Calculated properties

DFT (r2SCAN) run on Ta4NbRu [Cmmm] finished: colour CIELAB (L*) = 82, colour CIELAB (a*) = -1, colour CIELAB (b*) = -1, colour CIELAB (C*) = 1
DFT (r2SCAN) run on half-Heusler MgCuSb [F-43m] finished: colour CIELAB (L*) = 74, colour CIELAB (a*) = -1, colour CIELAB (b*) = -5, colour CIELAB (C*) = 5
DFT (r2SCAN) run on Ta₂NiAs [Amm2, orthorhombic] finished: colour CIELAB (L*) = 77, colour CIELAB (a*) = -1, colour CIELAB (b*) = 4, colour CIELAB (C*) = 4
DFT (r2SCAN) run on TaCo4Zn [F-43m] finished: colour CIELAB (L*) = 80, colour CIELAB (a*) = 2, colour CIELAB (b*) = 3, colour CIELAB (C*) = 3